First-principles data

the reaction Ru(acac)2(CO)2* → Ru(acac)2(CO)* + CO* on Ru(10-15) precovered with 4.1 CH3 per nm², 1.69 nm² cell, acac: acetylacetonate
functional: rev-vdW-DF2
remark: this method missed its lab check on clean surfaces' barriers
forward barrier E_a,fwd, referenced to the adsorbed reactant: 0.29 eV

4H-silicon carbide, oxygen on the carbon site neighboring titanium on the silicon site, 4H polytype, charge 0, on the C site with 4 Si at 1.88 to 1.90 Å and the Si site with 4 C at 1.88 to 1.89 Å, atom: O with 2 Si at 1.69 Å and 1 Ti at 2.10 Å, part of the defect
functional: r2SCAN ΔSCF
remark: such values missed their lab check; the ground state's spin is unsure
O 1s core-level binding energy shift relative to substitutional O on the C site in charge state +2: -2.24 eV
initial-state contribution to the O 1s core-level shift relative to substitutional O on the C site in charge state +2: -2.92 eV
final-state screening term in ΔE_B(O 1s) relative to O_C(q = +2): 0.68 eV

alpha-quartz SiO2 (P3221), Ga on Si's site next to Zr on Si's site, charge 0, spin 1/2, about C1 symmetry, nucleus: Si with 4 O at 1.60 to 1.62 Å, 4.18 Å from the atom with the most spin
functional: PBEsol on HSE06 geometries
remark: HSE06, which gave the structure, may spread the hole too far; the isotropic part lacks core polarization
isotropic hyperfine interaction with the ²⁹Si nucleus: 0.04 MHz
silicon-29 dipolar hyperfine coupling constant (A∥ − A_iso)/2: -0.20 MHz

ordered Mg₀.₅Zn₀.₅Se (P4̄m2), aluminum on the magnesium site, atomically ordered alloy, each species in equilibrium with its pure elemental phase
functional: rev-vdW-DF2 with HSE06 band edges
remark: not checked against measurements
midgap formation energy: 0.50 eV
favoured charge state with the Fermi energy at the middle of the band gap: 1 e

decomposition of chemisorbed or physisorbed CH₃N(CH)CH₃ to surface-bound CH₃N(CH)CH₂ and H on Al/Ru-terminated RuAl(110)
functional: harmonic transition-state theory on rev-vdW-DF2
remark: this method missed its lab check on barriers
log10 k_fwd (s⁻¹) at 200 °C: 7.6
log10 k_fwd (s⁻¹) at 300 °C: 8.7
log10 k_fwd (s⁻¹) at 400 °C: 9.4
log10(k_rev/s⁻¹) at 300 °C, per site at unit coverages: 6.2

a single F adatom on bare GaAs(110)
functional: r2SCAN+rVV10
remark: this method missed its lab check on barriers; a lower route may have been missed
activation energy for surface diffusion by hopping, second-lowest-barrier direction: 1.618 eV

isolated W adatom on Cu(100) covered with 0.25 ML of I
functional: r2SCAN+rVV10
remark: the added element's arrangement is assumed
d(ad–Cu), shortest, most stable site: 2.64 Å
height above the topmost atom of the clean surface at the most stable adsorption site: -0.12 Å
Bader charge at the most stable site: 0.85 e
Hirshfeld spin moment (absolute value) of the adsorbed atom at its global-minimum adsorption site: 2.03 μB

monoclinic HfO2 (P21/c), Sc on Hf's site next to Ti on Hf's site, charge 0, spin 1/2, about C1 symmetry, nucleus: O with 3 Hf at 2.03 to 2.16 Å, 2.85 Å from the atom with the most spin
functional: DFT-HSE06
remark: a lower, rearranged state exists
¹⁷O isotropic hyperfine coupling constant: -5.57 MHz
A_dip(¹⁷O) (A∥ = A_iso + 2A_dip): -6.37 MHz
oxygen-17 quadrupole coupling constant (QCC): -1.06 MHz
asymmetry parameter η: 0.57
site spin magnetisation (Voronoi-cell integration): 0.035 electrons
s-orbital spin population in the atom's PAW sphere: 0.001 electrons